compound & space group & case & method & remark & isotropic hyperfine constant a(²⁹Si) [MHz] & anisotropic ²⁹Si hyperfine constant b (A∥ = a + 2b) [MHz] \\
\hline
4H-SiC & - & pair made of a silicon-on-carbon antisite defect and titanium substituting for silicon, 4H polytype, charge -1, spin 1/2, on the quasi-cubic site of C and the quasi-cubic site of Si, about Cs symmetry, nucleus: Si with 4 C at 1.84 to 1.89 Å, 3.16 Å from the atom with the most spin, mean of 2 alike & DD-PBE0 on HSE06 geometries & the isotropic part lacks core polarization & -13.5 & -0.75 \\
diamond cubic Si & Fd3̄m & pair made of gold at a substitutional site and a lithium interstitial defect, charge -1, spin 1/2, about C1 symmetry, nucleus: Si with 3 Si at 2.32 to 2.36 Å, 1 Au at 2.41 Å and 1 Li at 2.69 Å, 3.81 Å from the atom with the most spin & r2SCAN on HSE06 geometries & rough, as it's sensitive to the k-mesh; the isotropic part lacks core polarization & -26.4 & -7.23 \\
beta-Si3N4 & P63/m & Hf on Si's site next to a vacancy of N, charge 0, spin 1/2, on the N site with 3 Si at a mean 1.73 Å, about Cs symmetry, nucleus: Si with 3 N at 1.72 to 1.79 Å, 2.66 Å from the atom with the most spin & HSE06 & the isotropic part lacks core polarization & -316 & -25.1 \\
α-quartz SiO₂ & - & rhenium substituting for silicon, charge +1, spin 1, about C2 symmetry, nucleus: Si with 4 O at 1.59 to 1.66 Å, 3.24 Å from the atom with the most spin, mean of 2 alike & DD-PBE0 on HSE06 geometries & the isotropic part lacks core polarization & -6.86 & -0.99 \\